According to DD-RSH-CAM, Mo on Pb's site in rock-salt PbSe (Fm-3m) (remark: this charge state isn't settled) has a shortest Mo–Se bond length, q = +1 of 2.65 angstrom and an off-centre displacement of the Mo atom at charge +1 of 0.01 angstrom.